Task: estimate the PET-OMat-S (machine-learned potential) result for a neutral vacancy on the zinc sublattice (V_{Zn}) in Zn2Ag5Mg (space group I4/mcm, No. 140) (32-atom cell, from the pure elements).
Answer: E_form 0.4 eV

Q: What does r2SCAN give for a neutral vacancy on the iron sublattice (V_{Fe}) (site 2 of 2) in Pd3PtFe4 (space group Pmma, No. 51) (32-atom cell, from the pure elements) (remark: doubtful: it includes the strain energy of another functional's geometry)?
A: The E_form is 1.1 eV.

Q: What does PBEsol give for a neutral vacancy on the oxygen sublattice (V_{O}) (4-fold site) in NbBiSr2O6 (space group R3, No. 146) (30-atom cell, from the pure elements)?
A: The E_form is 4.6 eV.

Q: What does PET-OMAD-S (machine-learned potential) give for a neutral Ti vacancy (next to 8 Ti) in Ti5Nb2Au (space group I4/mmm) (32-atom cell, from the pure elements)?
A: The E_form is 1.3 eV.

Task: estimate the PBEsol result for a neutral vacancy on the copper sublattice (V_{Cu}) (site 3 of 5) in Cu10MgSr (space group Pmmm, No. 47) (24-atom cell, from the pure elements).
Answer: E_form 1.0 eV

Q: What does HSE06 give for neutral cesium on the rubidium site (Cs_{Rb}) in PtRbCsC2 (space group P3m1, No. 156) (30-atom cell, from the pure elements) (remark: doubtful: it includes the strain energy of another functional's geometry)?
A: The E_form is 0.0 eV.

Q: What does r2SCAN give for a neutral O vacancy (site 1 of 3) in FeSO4 (space group Pmn21) (24-atom cell, from the pure elements) (remark: not the ground state)?
A: The E_form is 2.7 eV.

Q: What does HSE06 give for a neutral vacancy on the cadmium sublattice (V_{Cd}) (site 1 of 2) in ordered Cd0.6Zn0.4S (space group Imm2, No. 44) (30-atom cell, from the pure elements) (remark: doubtful: it includes the strain energy of another functional's geometry)?
A: The E_form is 5.2 eV.

Q: What does PBEsol give for a neutral Sr-on-Ag antisite in Ba2SrAg2 (space group P4/mbm) (30-atom cell, from the pure elements)?
A: The E_form is 1.7 eV.

Q: What does HSE06 give for neutral tellurium on the tantalum site (Te_{Ta}) in TaK3SeTe3 (space group R3m, No. 160) (32-atom cell, from the pure elements)?
A: The E_form is 2.6 eV.

Q: What does vdW-DF-cx give for a neutral vacancy on the zirconium sublattice (V_{Zr}) (site 3 of 3) in TaZrC2 (space group P3m1, No. 156) (36-atom cell, from the pure elements) (remark: doubtful: it includes the strain energy of another functional's geometry)?
A: The E_form is 8.2 eV.

Q: What does PBEsol give for neutral cadmium on the indium site (Cd_{In}) (6-fold site) in In2Cd3GeO8 (space group Cm, No. 8) (28-atom cell, from the pure elements)?
A: The E_form is 2.8 eV.

Q: What does PET-OMat-S (machine-learned potential) give for a neutral vacancy on the palladium sublattice (V_{Pd}) in Pd2US4 (space group C2/c, No. 15) (28-atom cell, from the pure elements)?
A: The E_form is 0.8 eV.

Q: What does PET-OMat-S (machine-learned potential) give for neutral zirconium on the hafnium site (Zr_{Hf}) in ordered Hf0.5Zr0.5Ge (space group R-3m, No. 166) (28-atom cell, from the pure elements)?
A: The E_form is -0.3 eV.

Q: What does r2SCAN+D3(BJ) give for a neutral vacancy on the tantalum sublattice (V_{Ta}) in TaLaN2O (space group Pbcm, No. 57) (40-atom cell, from the pure elements)?
A: The E_form is 14.0 eV.

Task: estimate the MS-B86bl result for a neutral vacancy on the carbon sublattice (V_{C}) (site 3 of 6) in NbTaTiC3 (space group P3m1, No. 156) (48-atom cell, from the pure elements) (remark: doubtful: it includes the strain energy of another functional's geometry).
Answer: E_form 0.9 eV

Task: estimate the r2SCAN result for a neutral vacancy on the cadmium sublattice (V_{Cd}) (site 6 of 7) in ordered Cd0.875Zn0.125S0.875Te0.125 (space group R3m, No. 160) (48-atom cell, from the pure elements).
Answer: E_form 4.1 eV

Task: estimate the r2SCAN+SOC result for a neutral Ga-on-Si antisite (3-fold site) in Y3GaSi3 (space group Imm2) (35-atom cell, from the pure elements) (remark: doubtful: it includes the strain energy of another functional's geometry).
Answer: E_form -0.2 eV

Task: estimate the PET-MAD-S 1.6 (machine-learned potential) result for a neutral vacancy on the yttrium sublattice (V_{Y}) in In3Pd2Y3 (space group P31m, No. 157) (24-atom cell, from the pure elements).
Answer: E_form 3.3 eV

Task: estimate the r2SCAN result for a neutral vacancy on the zirconium sublattice (V_{Zr}) in a sheet of ordered Zr0.5Ti0.5I2 (36-atom cell, from the pure elements).
Answer: E_form 0.3 eV

Task: estimate the SCAN+rVV10 result for the neutral niobium self-interstitial (Nb_{i}) in NbLaSi3 (space group P63/mmc, No. 194) (30-atom cell, from the pure elements) (remark: doubtful: it includes the strain energy of another functional's geometry).
Answer: E_form 4.1 eV

Q: What does PBEsol give for the neutral silicon self-interstitial (Si_{i}) in AgRbSiF6 (space group P312, No. 149) (27-atom cell, from the pure elements)?
A: The E_form is 3.1 eV.

Q: What does optB86b-vdW give for a neutral Ni vacancy (site 1 of 5) in Ni8Ge3Si (space group Imm2) (36-atom cell, from the pure elements) (remark: doubtful: it includes the strain energy of another functional's geometry)?
A: The E_form is -0.1 eV.

Task: estimate the PBEsol result for a neutral Si-on-Ge antisite (site 5 of 5) in Ge5Si3 (space group Pm) (32-atom cell, Ge-rich).
Answer: E_form -0.1 eV

Task: estimate the MS-B86bl result for neutral sulfur on the selenium site (S_{Se}) (next to 3 W) in WTaS2Se2 (space group P3m1, No. 156) (24-atom cell, from the pure elements) (remark: doubtful: it includes the strain energy of another functional's geometry).
Answer: E_form -0.3 eV

Task: estimate the PBEsol result for a neutral C vacancy (next to 4 Hf and 2 Zr) in Hf2Zr2C3 (space group P-1) (28-atom cell, from the pure elements).
Answer: E_form 1.9 eV

Task: estimate the MACE-MPA-0 (machine-learned potential) result for a neutral oxygen interstitial (O_{i}) in AuMgKSe2 (space group P2/c, No. 13) (30-atom cell, from the pure elements).
Answer: E_form -1.3 eV

Task: estimate the r2SCAN result for a neutral vacancy on the copper sublattice (V_{Cu}) (site 2 of 3) in Bi8Cu3La4 (space group P-4m2, No. 115) (30-atom cell, from the pure elements).
Answer: E_form -0.2 eV

Q: What does LDA give for neutral iron on the gold site (Fe_{Au}) in AuFe2Hf5 (space group I4/mcm, No. 140) (32-atom cell, from the pure elements) (remark: doubtful: it includes the strain energy of another functional's geometry)?
A: The E_form is 1.6 eV.

Task: estimate the r2SCAN result for a neutral vacancy on the oxygen sublattice (V_{O}) (site 2 of 2) in Pb2NiPtO6 (space group R3, No. 146) (40-atom cell, from the pure elements) (remark: not the ground state).
Answer: E_form 1.7 eV

Q: What does r2SCAN+SOC give for the neutral platinum self-interstitial (Pt_{i}) in Ga4InPt3La2 (space group P-4m2, No. 115) (30-atom cell, from the pure elements) (remark: doubtful: it includes the strain energy of another functional's geometry)?
A: The E_form is 0.6 eV.

Q: What does r2SCAN+SOC give for neutral nitrogen on the arsenic site (N_{As}) (site 1 of 2) in In4NAs2Sb (space group R3m, No. 160) (32-atom cell, from the pure elements) (remark: doubtful: it includes the strain energy of another functional's geometry)?
A: The E_form is 1.6 eV.